Computed values

DFT (r2SCAN) gives Ag2InMg4 [#166] a bulk modulus B0 of 51 GPa. DFT (r2SCAN) predicts that ZrTiSb2 [P21] has a bulk modulus B0 of 109 GPa.